Calculated properties

SnHfO₄ in Cmmm was studied in r²SCAN, of the electrons alone, where its index of refraction (n) equals 2.044 and its birefringence Δn equals 0.131.

BaTeI in C2/m was studied in rev-vdW-DF2, where its formation energy per atom equals -1.49 eV/atom.

sulvanite-type TaCu₃Te₄ was studied in r²SCAN+D4, where its volumetric mass density equals 7.06 g/cm^3 and its ΔE vs. competing phases equals -76 meV per atom.

Within r2SCAN, ZrSiO4 in I41/amd is found to have a magnetic moment of 0.00 μB/atom.

Within our DFT code (PBEsol), TiN: the TiN(001) surface with 1 Cl and 2 H added, and 1 N removed, structure 97ccf0 is found to have an energy change from the start of -0.32 eV.

tetragonal BaO2 in I4/mmm (no spin) was studied in r²SCAN+rVV10, where its formation energy per atom equals -2.17 eV/atom. In experiments on BaO2 (I4/mmm), the formation enthalpy is -2.0847 eV/atom.

Within r²SCAN, with faces that a learned potential relaxed and DFT didn't, Al₂TbSi₂ in P3̄m1 is found to have a nanoparticle formation energy ΔE_f at a size of 5 nm, using slab models relaxed only with a machine-learned interatomic potential of -0.249 eV/atom.

Within r2SCAN, Ru: the Ru(0001) surface with 4 N added, structure 0aeb0f is found to have an energy change from the start of -0.91 eV.

Within an optimally tuned hybrid (PBE-based, with a spin-orbit correction), Sr2La3H13 in C2 is found to have a calculated difference between the minimum direct gap and the fundamental gap with the optimally tuned hybrid functional of 0.23 eV.

Within PBE, Ba2Pt2Al in Immm is found to have a volumetric mass density of 8.53 g/cm^3, a ΔE vs. competing phases of 60 meV per atom, an energy of cohesion of 4.41 eV/atom and a DOS at E_F of 0.50 per eV per atom.

GaInAs2 on Ga3InAs4 at −1% strain, anion first, with Si–Si pairs was studied in VASP (LAK) (remark: positive if it keeps its carrier in the second material), where its valence band edge offset equals -0.580 eV and its CBO equals 0.394 eV.

a (001)-oriented IrRe surface in Pmma was studied in r2SCAN, where its E_surf equals 3.15 J m⁻².